Computed values

Task: estimate the r²SCAN result for In9 Sn1 Y2 in P4/mmm, #123.
Answer: plasma frequency ω<sub>p</sub> 5.27 eV, v<sub>F</sub>,rms 7.30 ×10⁵ m/s, bulk resistivity × electron mean free path 14.1 ×10⁻¹⁶ Ω m², min. plasma freq. 5.20 eV, ω<sub>p</sub>,max 5.30 eV and ρ × λ (best axis) 13.9 ×10⁻¹⁶ Ω m²

Q: What does r²SCAN give for C4 Nb1 Ta1 Ti2 in P2/m, #10?
A: The plasma frequency ω<sub>p</sub> is 5.99 eV, the v<sub>F</sub>,rms is 7.05 ×10⁵ m/s, the bulk resistivity × electron mean free path is 10.0 ×10⁻¹⁶ Ω m², the min. plasma freq. is 5.90 eV, the ω<sub>p</sub>,max is 6.10 eV and the ρ × λ (best axis) is 9.71 ×10⁻¹⁶ Ω m².

Q: What does r²SCAN give for Ni2CuZn6 in P-3m1?
A: The plasma frequency ω<sub>p</sub> is 7.37 eV, the v<sub>F</sub>,rms is 8.56 ×10⁵ m/s, the bulk resistivity × electron mean free path is 7.96 ×10⁻¹⁶ Ω m², the min. plasma freq. is 7.13 eV, the ω<sub>p</sub>,max is 7.49 eV and the ρ × λ (best axis) is 7.83 ×10⁻¹⁶ Ω m².

Q: What does r²SCAN give for Au1 C1 Ir1 La2 in P4/mmm, #123?
A: The plasma frequency ω<sub>p</sub> is 4.50 eV, the v<sub>F</sub>,rms is 6.46 ×10⁵ m/s, the bulk resistivity × electron mean free path is 16.5 ×10⁻¹⁶ Ω m², the min. plasma freq. is 4.29 eV, the ω<sub>p</sub>,max is 4.88 eV and the ρ × λ (best axis) is 14.5 ×10⁻¹⁶ Ω m².

Q: What does r²SCAN give for Ca4 Cu3 Pt1 in Pmm2, #25?
A: The plasma frequency ω<sub>p</sub> is 4.04 eV, the v<sub>F</sub>,rms is 6.11 ×10⁵ m/s, the bulk resistivity × electron mean free path is 19.5 ×10⁻¹⁶ Ω m², the min. plasma freq. is 2.81 eV, the ω<sub>p</sub>,max is 5.17 eV and the ρ × λ (best axis) is 12.3 ×10⁻¹⁶ Ω m².

Task: estimate the r2SCAN+rVV10 result for CoV2Te6 in C2/m.
Answer: plasma frequency ω<sub>p</sub> 1.95 eV, v<sub>F</sub>,rms 2.67 ×10⁵ m/s, bulk resistivity × electron mean free path 40.4 ×10⁻¹⁶ Ω m², min. plasma freq. 1.26 eV, ω<sub>p</sub>,max 2.58 eV and ρ × λ (best axis) 25.0 ×10⁻¹⁶ Ω m²

Q: What does r²SCAN give for Ca19 Sr1 in P4/mmm, #123?
A: The plasma frequency ω<sub>p</sub> is 3.84 eV, the v<sub>F</sub>,rms is 4.35 ×10⁵ m/s, the bulk resistivity × electron mean free path is 15.6 ×10⁻¹⁶ Ω m², the min. plasma freq. is 3.65 eV, the ω<sub>p</sub>,max is 3.93 eV and the ρ × λ (best axis) is 15.0 ×10⁻¹⁶ Ω m².

Q: What does r²SCAN give for Ga3 La2 Ni1 Pt4 in P-4m2, #115?
A: The plasma frequency ω<sub>p</sub> is 3.31 eV, the v<sub>F</sub>,rms is 3.97 ×10⁵ m/s, the bulk resistivity × electron mean free path is 18.9 ×10⁻¹⁶ Ω m², the min. plasma freq. is 2.51 eV, the ω<sub>p</sub>,max is 3.65 eV and the ρ × λ (best axis) is 15.6 ×10⁻¹⁶ Ω m².

Task: estimate the r²SCAN result for Cr2 Mo1 V2 in R-3m, #166.
Answer: plasma frequency ω<sub>p</sub> 5.34 eV, v<sub>F</sub>,rms 4.99 ×10⁵ m/s, bulk resistivity × electron mean free path 9.15 ×10⁻¹⁶ Ω m², min. plasma freq. 4.85 eV, ω<sub>p</sub>,max 5.57 eV and ρ × λ (best axis) 8.47 ×10⁻¹⁶ Ω m²

Q: What does r²SCAN give for Au1 Ge1 Sr2 in P4/mmm, #123?
A: The plasma frequency ω<sub>p</sub> is 4.00 eV, the v<sub>F</sub>,rms is 5.90 ×10⁵ m/s, the bulk resistivity × electron mean free path is 20.4 ×10⁻¹⁶ Ω m², the min. plasma freq. is 3.06 eV, the ω<sub>p</sub>,max is 5.40 eV and the ρ × λ (best axis) is 13.4 ×10⁻¹⁶ Ω m².

Task: estimate the r²SCAN result for Ag2 Pt1 Zn3 in Cmmm, #65.
Answer: plasma frequency ω<sub>p</sub> 7.44 eV, v<sub>F</sub>,rms 10.6 ×10⁵ m/s, bulk resistivity × electron mean free path 9.72 ×10⁻¹⁶ Ω m², min. plasma freq. 7.13 eV, ω<sub>p</sub>,max 7.62 eV and ρ × λ (best axis) 9.28 ×10⁻¹⁶ Ω m²

Q: What does r²SCAN give for Ag2 In3 Y2 in C2/m, #12?
A: The plasma frequency ω<sub>p</sub> is 3.70 eV, the v<sub>F</sub>,rms is 5.55 ×10⁵ m/s, the bulk resistivity × electron mean free path is 21.0 ×10⁻¹⁶ Ω m², the min. plasma freq. is 3.22 eV, the ω<sub>p</sub>,max is 4.07 eV and the ρ × λ (best axis) is 17.7 ×10⁻¹⁶ Ω m².

Q: What does r²SCAN give for Er3 P6 Pd20 in Fm-3m, #225?
A: The plasma frequency ω<sub>p</sub> is 2.82 eV, the v<sub>F</sub>,rms is 3.36 ×10⁵ m/s and the bulk resistivity × electron mean free path is 22.0 ×10⁻¹⁶ Ω m².

Task: estimate the r²SCAN result for Ag2 In1 Pt1 in P4/mmm, #123.
Answer: plasma frequency ω<sub>p</sub> 7.18 eV, v<sub>F</sub>,rms 10.2 ×10⁵ m/s, bulk resistivity × electron mean free path 10.2 ×10⁻¹⁶ Ω m², min. plasma freq. 6.28 eV, ω<sub>p</sub>,max 7.59 eV and ρ × λ (best axis) 9.55 ×10⁻¹⁶ Ω m²

Q: What does r²SCAN give for In1 Mg2 Zn1 in P4/mmm, #123?
A: The plasma frequency ω<sub>p</sub> is 8.97 eV, the v<sub>F</sub>,rms is 13.4 ×10⁵ m/s, the bulk resistivity × electron mean free path is 8.49 ×10⁻¹⁶ Ω m², the min. plasma freq. is 8.93 eV, the ω<sub>p</sub>,max is 8.99 eV and the ρ × λ (best axis) is 8.45 ×10⁻¹⁶ Ω m².

Task: estimate the r²SCAN result for Ag1 Mg3 Zn2 in Cmmm, #65.
Answer: plasma frequency ω<sub>p</sub> 7.68 eV, v<sub>F</sub>,rms 12.0 ×10⁵ m/s, bulk resistivity × electron mean free path 10.5 ×10⁻¹⁶ Ω m², min. plasma freq. 7.63 eV, ω<sub>p</sub>,max 7.77 eV and ρ × λ (best axis) 10.3 ×10⁻¹⁶ Ω m²

Q: What does r²SCAN give for LaCo2B2N in I4/mmm?
A: The plasma frequency ω<sub>p</sub> is 2.76 eV, the v<sub>F</sub>,rms is 3.96 ×10⁵ m/s, the bulk resistivity × electron mean free path is 28.1 ×10⁻¹⁶ Ω m², the min. plasma freq. is 2.54 eV, the ω<sub>p</sub>,max is 3.17 eV and the ρ × λ (best axis) is 24.8 ×10⁻¹⁶ Ω m².

Q: What does r²SCAN give for Hf1 Y5 in Cmmm, #65?
A: The plasma frequency ω<sub>p</sub> is 2.78 eV, the v<sub>F</sub>,rms is 2.82 ×10⁵ m/s, the bulk resistivity × electron mean free path is 19.2 ×10⁻¹⁶ Ω m², the min. plasma freq. is 2.56 eV, the ω<sub>p</sub>,max is 2.88 eV and the ρ × λ (best axis) is 17.7 ×10⁻¹⁶ Ω m².

Task: estimate the r²SCAN result for Au1 Hf2 Zn1 in P4/mmm, #123.
Answer: plasma frequency ω<sub>p</sub> 5.46 eV, v<sub>F</sub>,rms 5.95 ×10⁵ m/s, bulk resistivity × electron mean free path 10.2 ×10⁻¹⁶ Ω m², min. plasma freq. 5.02 eV, ω<sub>p</sub>,max 5.67 eV and ρ × λ (best axis) 9.13 ×10⁻¹⁶ Ω m²

Task: estimate the r²SCAN result for Ir1 Mg1 Ni2 in Cmmm, #65.
Answer: plasma frequency ω<sub>p</sub> 5.19 eV, v<sub>F</sub>,rms 3.90 ×10⁵ m/s, bulk resistivity × electron mean free path 7.69 ×10⁻¹⁶ Ω m², min. plasma freq. 4.73 eV, ω<sub>p</sub>,max 5.87 eV and ρ × λ (best axis) 6.32 ×10⁻¹⁶ Ω m²

Task: estimate the r²SCAN result for B4 Hf2 Ru5 in Pbam, #55.
Answer: plasma frequency ω<sub>p</sub> 2.31 eV, v<sub>F</sub>,rms 2.42 ×10⁵ m/s, bulk resistivity × electron mean free path 24.6 ×10⁻¹⁶ Ω m², min. plasma freq. 1.38 eV, ω<sub>p</sub>,max 3.12 eV and ρ × λ (best axis) 14.8 ×10⁻¹⁶ Ω m²

Q: What does r²SCAN give for B4 Mn5 Y2 in Fmmm, #69?
A: The plasma frequency ω<sub>p</sub> is 2.36 eV, the v<sub>F</sub>,rms is 2.56 ×10⁵ m/s, the bulk resistivity × electron mean free path is 24.0 ×10⁻¹⁶ Ω m², the min. plasma freq. is 2.12 eV, the ω<sub>p</sub>,max is 2.62 eV and the ρ × λ (best axis) is 20.0 ×10⁻¹⁶ Ω m².

Q: What does r²SCAN give for Al4 Co1 Ge2 Sc2 in I4/mmm, #139?
A: The plasma frequency ω<sub>p</sub> is 3.01 eV, the v<sub>F</sub>,rms is 5.08 ×10⁵ m/s, the bulk resistivity × electron mean free path is 28.3 ×10⁻¹⁶ Ω m², the min. plasma freq. is 1.87 eV, the ω<sub>p</sub>,max is 3.45 eV and the ρ × λ (best axis) is 21.5 ×10⁻¹⁶ Ω m².

Q: What does r²SCAN give for Ge1 In3 Pd12 in P4/mmm, #123?
A: The plasma frequency ω<sub>p</sub> is 3.85 eV, the v<sub>F</sub>,rms is 3.60 ×10⁵ m/s, the bulk resistivity × electron mean free path is 14.0 ×10⁻¹⁶ Ω m², the min. plasma freq. is 3.44 eV, the ω<sub>p</sub>,max is 4.05 eV and the ρ × λ (best axis) is 13.2 ×10⁻¹⁶ Ω m².